Simulation summary

formula, case, theory, remark, result
"multilayer MoS₂ (layers: 7, stacking: AbA BcB CaC AbA BcB CaC AbA)", "bottom-up stacking notation, uppercase anions", rev-vdW-DF2, not checked against measurements, fixed lattice constant (a = a_monolayer) 3.163 Å; interlayer binding energy Eb per interface 22.67 meV/Å²; electrostatic potential jump from the vacuum below to the vacuum above -379.2 mV; out-of-plane 2D polarisation (positive upwards) -3.358 pC/m
AbA CaC AbA CaC AbA stacking polytype of 5-layer WSe₂, "bottom-up stacking notation, uppercase anions", r2SCAN+rVV10, -, fixed lattice constant (a = a_monolayer) 3.303 Å; electrostatic potential jump from the vacuum below to the vacuum above 0.0 mV; out-of-plane 2D polarisation (positive upwards) 0.000 pC/m
monolayer In₂Se₃ with the α-In₂Se₃-type structure, "subjected to -4% biaxial strain, after structural optimization of a polar input geometry, tetracoordinate metal beneath hexacoordinate metal", r2SCAN+rVV10, not checked against measurements; another form is lower than the polar one, lattice parameter a 3.870 Å; thickness between the outermost atomic planes 6.96 Å; height of the middle anion above the metals' mean 0.384 Å; out-of-plane 2D polarisation (positive upwards) -12.48 pC/m; electrostatic potential difference (top vacuum minus bottom vacuum) -1.410 V; mean in-plane 2D stress (positive if tensile) -4.95 N/m
AbA/CaC/AcA/CaC-stacked 4-layer WS₂, "bottom-up stacking notation, uppercase anions", r2SCAN+rVV10, -, fixed lattice constant (a = a_monolayer) 3.173 Å
an antiparallel bilayer of BN sliding from Ab Ba to Ab Cb stacking, "sites lettered from the bottom, anions in capitals", LDA, not checked against measurements, fixed lattice constant (a = a_monolayer) 2.489 Å; sliding barrier (out of Ab Ba stacking) 4.99 meV per unit cell; sliding barrier per area (out of Ab Ba stacking) 0.930 meV/Å²; sliding barrier (out of Ab Cb stacking) 2.32 meV per unit cell; peak interlayer shear stress (out of Ab Ba stacking) 288 MPa